Li₂NaP (space group Fm-3m) by PBEsol -> formation energy -0.56 eV per atom
cubic lithium sulphide by r2SCAN -> formation energy -1.52 eV per atom; vs observed: formation enthalpy -446 kJ/mol (298 K)
vacancy-ordered double perovskite cesium hexachlorotungstate(IV) by LAK (remark: doubtful: it includes the strain energy of another functional's geometry) -> formation energy -1.67 eV per atom; vs observed: formation enthalpy -1446 kJ/mol (298 K, combustion calorimetry)
Pd2CuAu (space group P3m1) by PET-OMat-S (machine-learned potential) -> formation energy -0.05 eV per atom
HfTi3N2 (space group Amm2) by r2SCAN -> formation energy -1.41 eV per atom
AsBaBiMg₂ (space group C2/m) by PBEsol -> formation energy -0.78 eV per atom
TiAl2 (space group I4/mmm) by PBE -> formation energy -0.25 eV per atom
MgSSe₂Zn₂ (space group I-4m2) by PBEsol -> formation energy -0.87 eV per atom